C₇Ga₃Nb₈ in #166 was studied in DFT-r2SCAN, where its cell volume per atom equals 13.1 Å³/atom.

Within a learned potential, on slabs that it relaxed and DFT didn't, GaInSn₂ in #122 (face: (0 0 1)) is found to have a ⟨γ⟩_Wulff (MLIP-relaxed slabs, not DFT-relaxed) of 0.55 J/m^2, a Wulff area fraction of the main facet family from slabs relaxed with a machine-learning potential but not with DFT of 37 %, a flatness of the Wulff polyhedron based on surface slabs relaxed only with a machine-learned force field of 1, an equilibrium morphology elongation (slabs optimised with an ML potential, not with DFT) of 1.06, an equilibrium morphology sphericity (slabs optimised by ML potential, not by DFT) of 0.96 and an area fraction of {001} facets in the Wulff shape (MLIP-relaxed slabs, no DFT relaxation) of 5 %.